Simulation summary

Compound & Symmetry & Theory & Result \\
\hline
Cr$_3$Ni & Cmmm, orthorhombic & r²SCAN & average interband ε₂ between 800 and 2500 nm 29 \\
Ag$_2$CdGeS$_4$ & Pna2$_1$, orthorhombic & r²SCAN & average partial charge on silver by Bader partitioning 0.45 e; average partial charge on cadmium by Bader partitioning 0.96 e; average partial charge on germanium by Bader partitioning 1.43 e; average partial charge on sulfur by Bader partitioning -0.82 e \\
Nb$_2$RhIr$_3$ & Cmmm, orthorhombic & r²SCAN & resistivity–mean free path product along the worst axis 23.0 ×10⁻¹⁶ Ω m² \\
CuAl$_3$ & Pnma, orthorhombic & r²SCAN & first-neighbor distance r(Cu–Al) 2.48 Å \\